CH3N(CH3)CH2C(CH3)O adsorbed on Ni/Si-terminated NiSi(111) precovered with 10.4 O per nm², 1.16 nm² cell | rev-vdW-DF2 (remark: the surface itself rearranges; the layer rearranges into a lower form than its reference; the layer has a lower arrangement that the search missed; the search may have missed a lower arrangement of the layer; may include a further rebuilding of the surface) | adsorbate net charge from Bader charge analysis -1.30 e | change in work function due to adsorption -1.32 eV | highest harmonic wavenumber of the adsorbate 3102 cm⁻¹
1,2,4-triazole adsorbed on amorphous SiO2 with 4.1 F per nm², associative (non-dissociative) adsorption at 0.69 nm⁻² | r²SCAN+rVV10 (remark: one small patch, and a learned potential made the glass; the surface is metastable, as it has a lower form) | Q_Bader(adsorbate), net 0.07 e | vacuum level shift ΔE_vac due to adsorption -0.67 eV
BHCl on W(110) | rev-vdW-DF2 | adsorbate net charge from Bader charge analysis -0.73 e | work function change upon adsorption at one adsorbate per 1.14 nm² -0.10 eV | highest harmonic wavenumber of the adsorbate 1912 cm⁻¹
Mo((CH3)3CN)2(CH3NCH2)(N(CH3)2) adsorbed on Si-terminated Mo5Si3(110) | rev-vdW-DF2 | adsorbate net charge from Bader charge analysis -1.60 e | work function change upon adsorption at one adsorbate per 1.68 nm² -1.21 eV | highest harmonic wavenumber of the adsorbate 3051 cm⁻¹
CH3CH(CH2)CH3* on Al/Sc-terminated Al3Sc(111) | rev-vdW-DF2 | adsorbate net charge from Bader charge analysis -0.74 e | work function change upon adsorption at one adsorbate per 1.16 nm² -0.44 eV | highest harmonic wavenumber of the adsorbate 3004 cm⁻¹
adsorbed B2H6 on bare amorphous InGaZnO4, associative (non-dissociative) adsorption at 0.86 nm⁻² | r²SCAN+rVV10 (remark: one small patch, and a learned potential made the glass; at best metastable, as a reacted form is lower in r2SCAN+rVV10) | Q_Bader(adsorbate), net 0.05 e | vacuum level shift ΔE_vac due to adsorption -0.40 eV
SiH2(NMe2)2 adsorbed on fluorinated monoclinic HfO2(-111), with 18.3 F per nm², associative (non-dissociative) adsorption at 0.76 nm⁻² | r²SCAN+rVV10 (remark: the surface is metastable, as it has a lower form; a bond of the surface opens) | Q_Bader(adsorbate), net 0.24 e | vacuum level shift ΔE_vac due to adsorption -1.99 eV
CH3O on Br/Mo(110) at an Br precoverage of 6.2 atoms/nm², simulation cell of 1.12 nm² in the surface plane | rev-vdW-DF2 | adsorbate net charge from Bader charge analysis -0.60 e | change in work function due to adsorption -0.23 eV | highest harmonic wavenumber of the adsorbate 3017 cm⁻¹
cyclo[C(CH2CH3)(SiI)CHCHCHCH] adsorbed on Si-terminated NiSi2(111) | rev-vdW-DF2 | adsorbate net charge from Bader charge analysis -0.99 e | work function change upon adsorption at one adsorbate per 1.15 nm² -0.35 eV | highest harmonic wavenumber of the adsorbate 3097 cm⁻¹
SiH4 on acac-precovered Ru(0001) (1.9 acac/nm²), 1.59 nm² cell, acac: acetylacetonate | rev-vdW-DF2 (remark: an adsorbed state may be short-lived; it may split as it lands) | adsorbate net charge from Bader charge analysis 0.13 e | change in work function due to adsorption -0.08 eV | highest harmonic wavenumber of the adsorbate 2192 cm⁻¹
CH3C(CH)NH2 on Rh(111) | rev-vdW-DF2 | adsorbate net charge from Bader charge analysis -0.12 e | work function change upon adsorption at one adsorbate per 1.01 nm² -1.15 eV | highest harmonic wavenumber of the adsorbate 3398 cm⁻¹
WCl5/MgO(100) adsorption system with a bare substrate, associative (non-dissociative) adsorption at 0.71 nm⁻² | r²SCAN+rVV10 (remark: a bond of the surface opens) | Q_Bader(adsorbate), net -0.58 e | vacuum level shift ΔE_vac due to adsorption 1.32 eV | size of the Hirshfeld-partitioned spin moment on the adsorbed species 1.02 μ_B
SiH2 adsorbed on Ir(111) | rev-vdW-DF2 | adsorbate net charge from Bader charge analysis 0.83 e | work function change upon adsorption at one adsorbate per 1.03 nm² -0.16 eV | highest harmonic wavenumber of the adsorbate 2090 cm⁻¹
BCl3 adsorbed on OH-terminated 4H-SiC(0001), with one OH on each top Si atom, associative (non-dissociative) adsorption at 1.02 nm⁻² | r²SCAN+rVV10 (remark: an idealized termination) | Q_Bader(adsorbate), net 0.01 e | vacuum level shift ΔE_vac due to adsorption 0.00 eV
atomic H adsorbed on Ge(100)-(2×1), with one SH and one H on each dimer, and every SH on the same side of the row, at an adsorbate coverage of 0.78 per square nanometre | r²SCAN+rVV10 (remark: a bond of the surface opens) | Q_Bader(adsorbate), net -0.32 e | vacuum level shift ΔE_vac due to adsorption -0.07 eV | size of the Hirshfeld-partitioned spin moment on the adsorbed species 0.01 μ_B
SiH(NMe2)3 adsorbed on amorphous Al2O3 with 7.2 F per nm², associative (non-dissociative) adsorption at 0.90 nm⁻² | r²SCAN+rVV10 (remark: one small patch, and a learned potential made the glass; the surface is metastable, as it has a lower form) | Q_Bader(adsorbate), net 0.08 e | vacuum level shift ΔE_vac due to adsorption -1.53 eV